First-principles data

Within hybrid DFT (HSE06), the Be-O pair (Be<sub>Ga</sub>–O<sub>N</sub>) in gallium nitride (GaN) is found to have a pair binding energy (energy cost of separating the pair) for (Be<sub>Ga</sub>-O<sub>N</sub>)<sup>0</sup> formed from Be<sub>Ga</sub><sup>-1</sup> + O<sub>N</sub><sup>+1</sup> of 0.92 eV. Ta on Zr's site next to a vacancy of Zr in monoclinic ZrO2 [P21/c] was studied in hybrid DFT (HSE06) (remark: the host may rearrange around Ta_Zr–v_Zr(0); the host may rearrange around v_Zr(-1); v_Zr can rearrange into a lower defect), where its pair binding energy (energy cost of separating the pair) for (Ta<sub>Zr</sub>-Vac<sub>Zr</sub>)<sup>0</sup> formed from Ta<sub>Zr</sub><sup>+1</sup> + Vac<sub>Zr</sub><sup>-1</sup> equals 0.47 eV. F on O's site next to a vacancy of O in cubic Y2O3 [Ia-3] was studied in hybrid DFT (HSE06) (remark: F_O–v_O(-1) has rearranged away from the named sites), where its pair binding energy (energy cost of separating the pair) for (F<sub>O</sub>-Vac<sub>O</sub>)<sup>-1</sup> formed from F<sub>O</sub><sup>-1</sup> + Vac<sub>O</sub><sup>0</sup> equals 0.05 eV. Within hybrid DFT (HSE06), As on Te's site next to a vacancy of Te in zinc-blende CdTe [F-43m] is found to have a pair binding energy (energy cost of separating the pair) for (As<sub>Te</sub>-Vac<sub>Te</sub>)<sup>+1</sup> formed from As<sub>Te</sub><sup>-1</sup> + Vac<sub>Te</sub><sup>+2</sup> of 0.62 eV. The Cl-Si pair (Cl<sub>C</sub>–Si<sub>C</sub>) in 4H-silicon carbide was studied in DFT (r2SCAN), where its pair binding energy (energy cost of separating the pair) for (Cl<sub>C</sub>-Si<sub>C</sub>)<sup>+3</sup> formed from Cl<sub>C</sub><sup>+3</sup> + Si<sub>C</sub><sup>0</sup> equals 0.05 eV, its pair binding energy (energy cost of separating the pair) for (Cl<sub>C</sub>-Si<sub>C</sub>)<sup>+2</sup> formed from Cl<sub>C</sub><sup>+2</sup> + Si<sub>C</sub><sup>0</sup> equals 0.02 eV, its pair binding energy (energy cost of separating the pair) for (Cl<sub>C</sub>-Si<sub>C</sub>)<sup>+1</sup> formed from Cl<sub>C</sub><sup>+1</sup> + Si<sub>C</sub><sup>0</sup> equals -0.03 eV, its pair binding energy (energy cost of separating the pair) for (Cl<sub>C</sub>-Si<sub>C</sub>)<sup>0</sup> formed from Cl<sub>C</sub><sup>0</sup> + Si<sub>C</sub><sup>0</sup> equals -0.07 eV and its pair binding energy (energy cost of separating the pair) for (Cl<sub>C</sub>-Si<sub>C</sub>)<sup>-1</sup> formed from Cl<sub>C</sub><sup>-1</sup> + Si<sub>C</sub><sup>0</sup> equals -0.05 eV. Ga on Hf's site next to Si on Hf's site in HfZrO4 [Pc] (an ordered alloy) was studied in hybrid DFT (HSE06) (remark: some electrons of Ga_Hf–Si_Hf(-3) may be the host's own; some electrons of Si_Hf(-2) may be the host's own), where its pair binding energy (energy cost of separating the pair) for (Ga<sub>Hf</sub>-Si<sub>Hf</sub>)<sup>-3</sup> formed from Ga<sub>Hf</sub><sup>-1</sup> + Si<sub>Hf</sub><sup>-2</sup> equals 0.20 eV. Within hybrid DFT (HSE06), the F-H pair (F<sub>O</sub>–H<sub>i</sub>) in IGZO (InGaZnO<sub>4</sub>) [#10] (an ordered alloy) is found to have a pair binding energy (energy cost of separating the pair) for (F<sub>O</sub>-H<sub>i</sub>)<sup>+2</sup> formed from F<sub>O</sub><sup>+1</sup> + H<sub>i</sub><sup>+1</sup> of -0.09 eV. The C-Ti pair (C<sub>Al</sub>–Ti<sub>Al</sub>) in α-alumina [#167] was studied in PBE0 (remark: C_Al–Ti_Al(-3) has rearranged away from the named sites; the host may rearrange around C_Al(-3)), where its pair binding energy (energy cost of separating the pair) for (C<sub>Al</sub>-Ti<sub>Al</sub>)<sup>-3</sup> formed from C<sub>Al</sub><sup>-3</sup> + Ti<sub>Al</sub><sup>0</sup> equals 1.45 eV. Al on Hf's site next to Sr on Hf's site in HfO2 [Pca21] was studied in hybrid DFT (HSE06) (remark: the host may rearrange around Al_Hf–Sr_Hf(+3); the host may rearrange around Al_Hf(+1); the host may rearrange around Sr_Hf(+2)), where its pair binding energy (energy cost of separating the pair) for Fermi level at the host's own trapped hole's level equals 0.82 eV. Mg on Si's site next to interstitial Na in α-quartz SiO2 [P3221] was studied in hybrid DFT (HSE06) (remark: the host may rearrange around Na_i(-1)), where its pair binding energy (energy cost of separating the pair) for Fermi level at the conduction band minimum equals 0.40 eV. Ge on La's site next to N on O's site in hexagonal La2O3 [P-3m1] was studied in hybrid DFT (HSE06) (remark: the host may rearrange around N_O(+1)), where its pair binding energy (energy cost of separating the pair) for (Ge<sub>La</sub>-N<sub>O</sub>)<sup>+2</sup> formed from Ge<sub>La</sub><sup>+1</sup> + N<sub>O</sub><sup>+1</sup> equals 1.10 eV. Within DFT (r2SCAN), the Ga-vacancy pair (Ga<sub>Sb</sub>–Vac<sub>Sb</sub>) in gallium antimonide (GaSb) (remark: Ga_Sb–v_Sb(-3) can rearrange into a lower defect; the host may rearrange around Ga_Sb–v_Sb(-3); Ga_Sb–v_Sb can rearrange into a lower defect; v_Sb(-1) can rearrange into a lower defect; v_Sb can rearrange into a lower defect) is found to have a pair binding energy (energy cost of separating the pair) for (Ga<sub>Sb</sub>-Vac<sub>Sb</sub>)<sup>-3</sup> formed from Ga<sub>Sb</sub><sup>-2</sup> + Vac<sub>Sb</sub><sup>-1</sup> of 0.10 eV. Within DFT (r2SCAN), C on O's site next to C on O's site in β-Ga2O3 [C2/m] (remark: C_O–C_O(+4) may not be converged; the host may rearrange around C_O–C_O(+4)) is found to have a pair binding energy (energy cost of separating the pair) for (C<sub>O</sub>-C<sub>O</sub>)<sup>+4</sup> formed from C<sub>O</sub><sup>0</sup> + C<sub>O</sub><sup>+4</sup> of 2.31 eV. Within hybrid DFT (HSE06), the Zn-vacancy pair (Zn<sub>Cu</sub>–Vac<sub>O</sub>) in cuprite (cuprous oxide) is found to have a pair binding energy (energy cost of separating the pair) for Fermi level at the valence band maximum of 0.24 eV, a pair binding energy (energy cost of separating the pair) for Fermi level in the middle of the gap of 0.24 eV, a pair binding energy (energy cost of separating the pair) for Fermi level at the conduction band minimum of 0.33 eV and a pair binding energy (energy cost of separating the pair) for neutral pair from neutral constituents of 0.22 eV. The C-Sn pair (C<sub>P</sub>–Sn<sub>In</sub>) in indium phosphide (InP) was studied in hybrid DFT (HSE06), where its pair binding energy (energy cost of separating the pair) for (C<sub>P</sub>-Sn<sub>In</sub>)<sup>0</sup> formed from C<sub>P</sub><sup>-1</sup> + Sn<sub>In</sub><sup>+1</sup> equals 0.47 eV. The Al-Al pair (Al<sub>Si</sub>–Al<sub>Si</sub>) in hafnium silicate (HfSiO<sub>4</sub>) [#141] was studied in PBE0, where its pair binding energy (energy cost of separating the pair) for (Al<sub>Si</sub>-Al<sub>Si</sub>)<sup>0</sup> formed from Al<sub>Si</sub><sup>0</sup> + Al<sub>Si</sub><sup>0</sup> equals 0.85 eV and its pair binding energy (energy cost of separating the pair) for (Al<sub>Si</sub>-Al<sub>Si</sub>)<sup>-2</sup> formed from Al<sub>Si</sub><sup>-1</sup> + Al<sub>Si</sub><sup>-1</sup> equals -0.25 eV. Within DFT (r2SCAN), the H-H pair (H<sub>i</sub>–H<sub>i</sub>) in anatase (titanium dioxide) is found to have a pair binding energy (energy cost of separating the pair) for (H<sub>i</sub>-H<sub>i</sub>)<sup>+2</sup> formed from H<sub>i</sub><sup>+1</sup> + H<sub>i</sub><sup>+1</sup> of 0.01 eV. Within DFT (r2SCAN), the C-O pair (C<sub>N</sub>–O<sub>N</sub>) in β-silicon nitride (remark: C_N–O_N(-2) has rearranged away from the named sites; the host may rearrange around C_N–O_N(-2); the host may rearrange around O_N(-1)) is found to have a pair binding energy (energy cost of separating the pair) for (C<sub>N</sub>-O<sub>N</sub>)<sup>-2</sup> formed from C<sub>N</sub><sup>-1</sup> + O<sub>N</sub><sup>-1</sup> of -0.33 eV. Zn on Si's site next to interstitial C in diamond cubic Si [Fd-3m] was studied in DFT (r2SCAN) (remark: Zn_Si–C_i(0) can rearrange into a lower defect; Zn_Si–C_i(0) has rearranged away from the named sites; the host may rearrange around Zn_Si–C_i(0); Zn_Si–C_i can rearrange into a lower defect), where its pair binding energy (energy cost of separating the pair) for (Zn<sub>Si</sub>-C<sub>i</sub>)<sup>0</sup> formed from Zn<sub>Si</sub><sup>-1</sup> + C<sub>i</sub><sup>+1</sup> equals 2.39 eV. A vacancy of Ge next to interstitial H in rutile GeO2 [P42/mnm] was studied in hybrid DFT (HSE06) (remark: v_Ge–H_i can rearrange into a lower defect; v_Ge(-4) may not be converged; v_Ge can rearrange into a lower defect), where its pair binding energy (energy cost of separating the pair) for Fermi level at the conduction band minimum equals 3.46 eV. The Ge-S pair (Ge<sub>Al</sub>–S<sub>N</sub>) in aluminum nitride (AlN) was studied in hybrid DFT (HSE06), where its pair binding energy (energy cost of separating the pair) for (Ge<sub>Al</sub>-S<sub>N</sub>)<sup>+2</sup> formed from Ge<sub>Al</sub><sup>+1</sup> + S<sub>N</sub><sup>+1</sup> equals -0.66 eV, its pair binding energy (energy cost of separating the pair) for (Ge<sub>Al</sub>-S<sub>N</sub>)<sup>0</sup> formed from Ge<sub>Al</sub><sup>-1</sup> + S<sub>N</sub><sup>+1</sup> equals 1.11 eV, its pair binding energy (energy cost of separating the pair) for (Ge<sub>Al</sub>-S<sub>N</sub>)<sup>-1</sup> formed from Ge<sub>Al</sub><sup>-1</sup> + S<sub>N</sub><sup>0</sup> equals 1.11 eV and its pair binding energy (energy cost of separating the pair) for (Ge<sub>Al</sub>-S<sub>N</sub>)<sup>-2</sup> formed from Ge<sub>Al</sub><sup>-1</sup> + S<sub>N</sub><sup>0</sup> + e⁻ equals 1.19 eV. The P-vacancy pair (P<sub>Ge</sub>–Vac<sub>Ge</sub>) in zinc-blende Si<sub>0.5</sub>Ge<sub>0.5</sub> (an ordered alloy) was studied in DFT (r2SCAN) (remark: P_Ge–v_Ge(+1) can rearrange into a lower defect; P_Ge–v_Ge can rearrange into a lower defect; v_Ge(0) can rearrange into a lower defect), where its pair binding energy (energy cost of separating the pair) for (P<sub>Ge</sub>-Vac<sub>Ge</sub>)<sup>+1</sup> formed from P<sub>Ge</sub><sup>+1</sup> + Vac<sub>Ge</sub><sup>0</sup> equals 0.17 eV. The Mo-N pair (Mo<sub>W</sub>–N<sub>S</sub>) in 2H-tungsten disulfide was studied in DFT (r2SCAN), where its pair binding energy (energy cost of separating the pair) for (Mo<sub>W</sub>-N<sub>S</sub>)<sup>0</sup> formed from Mo<sub>W</sub><sup>0</sup> + N<sub>S</sub><sup>0</sup> equals -0.08 eV and its pair binding energy (energy cost of separating the pair) for (Mo<sub>W</sub>-N<sub>S</sub>)<sup>-1</sup> formed from Mo<sub>W</sub><sup>0</sup> + N<sub>S</sub><sup>-1</sup> equals -0.08 eV.